{"formula": "Zn2SeTe", "sg": "P3m1", "case": "neutral Te-on-Se antisite, 36-atom cell", "experiment": "undoped ZnSe0.5Te0.5 (alloy, F-43m): band gap = 2.3 eV", "xc": "DFT-r2SCAN", "calculated widest gap near the Fermi level [eV]": 1.115, "calculated gap between filled and empty levels [eV]": 1.115}